Computed values

Crystal & Case & Functional & Remark & Result \\
\hline
isolated slab with 8 metal-atom layers built from bulk P42/nmc Hf$_{0.5}$Zr$_{0.5}$O$_2$ in the (100) orientation & alternating Hf/Zr planes, 2 F substituting for each of 2 O per 37 Å² per side, indexed to a 3.6 × 3.6 × 5.2 Å cell & LDA on r2SCAN+rVV10 geometries & not checked against measurements; the bare film is only metastable; it may have no barrier to the lower form; only metastable & reaction energy relative to the bare film per O replaced by 2 F, consuming HF and releasing H$_2$O (negative if favorable) -2.543 eV \\
a free-standing (011) film of 8 cation layers cut from polar orthorhombic (Pca21) HfO2 & polar axis c, with 3 × (O replaced by 2 F) on each face per 37 Å² cell & r2SCAN on r2SCAN+rVV10 geometries & not checked against measurements; includes the effect of the field from its faces' net charge; the bare film is only metastable & reaction energy relative to the bare film per O replaced by 2 F, consuming HF and releasing H$_2$O (negative if favorable) -2.112 eV \\
a free-standing (101) film of 8 cation layers cut from polar orthorhombic (Pca21) ZrO2 & polar axis c, 1×2 cell, with 1 × (OH⁻ added on the positive face and H⁺ added on the negative face) per 74 Å² cell & PBEsol on r2SCAN+rVV10 geometries & not checked against measurements; includes the effect of the field from its faces' net charge; the bare film is only metastable & reaction energy relative to the bare film per pair of charges added to the surfaces, with uptake of H$_2$O (negative if favorable) -3.340 eV \\